Calculated properties

Within r2SCAN, BaIr2B2 in Fddd, No. 70 is found to have a Fermi-level DOS projected onto Ba 5d orbitals (per eV per Ba atom) of 0.21, a Fermi-level DOS projected onto Ir 5d orbitals (per eV per Ir atom) of 0.20 and a Fermi-level DOS projected onto B 2p orbitals (per eV per B atom) of 0.18.
Within r2SCAN, Ba2Mg5Ag5 in Pmmm, No. 47 (remark: metallic, and in good metals electrons carry most of the heat) is found to have a ratio of bulk to shear moduli (K/G) of 2.30, a speed of longitudinal sound waves of 3.59 km/s, a transverse speed of sound of 1.88 km/s, a Debye sound velocity vD of 2.11 km/s, a θD of 215 K and a minimum lattice thermal conductivity κ_min of 0.48 W/m·K.
Cd7P10 in Fdd2 was studied in r2SCAN, where its ΔE(VB1–VB2) equals 0.18 eV.
Within r2SCAN, Ag2Ga2Bi in I4/mmm, No. 139 is found to have an avg. Bader vol. (Ag) of 20.0 Å³, an avg. Bader vol. (Ga) of 17.4 Å³ and an avg. Bader vol. (Bi) of 28.3 Å³.
Within HSE06, SrAl2B28 in P1, No. 1 is found to have a calculated energy band gap of 1.43 eV.
Within r2SCAN, Ta5Nb4Al in C2/m, No. 12 is found to have a Re(ε) at 633 nm of -11 and an Im(ε) at 633 nm of 21.
Within r2SCAN, HfTa4B6 in Cmmm, No. 65 is found to have a number of electrons in occupied 5d states per Hf atom of 3.1, an occupied Hf 5d band centre relative to EF of -4.47 eV, a number of electrons in occupied 5d states per Ta atom of 3.9, an occupied Ta 5d band centre relative to EF of -3.52 eV, a number of electrons in occupied 2p states per B atom of 2.5 and an occupied B 2p band centre relative to EF of -5.07 eV.
Within r²SCAN+U, Li4MnGeO6 in C2, No. 5 is found to have a closest Ge–O contact distance of 1.90 Å, a closest Mn–O contact distance of 1.90 Å and a closest Li–O contact distance of 2.00 Å.